Simulation summary

Task: estimate the HSE06 hybrid DFT result for N on O's site in amorphous Ga-Zn oxide (Ga:Zn = 2:1) (remark: a learned potential made the glass; not checked against measurements, and a related check on crystals missed; a single hole may be bound too weakly).
Answer: standard deviation over sites of the effective correlation energy U 0.51 eV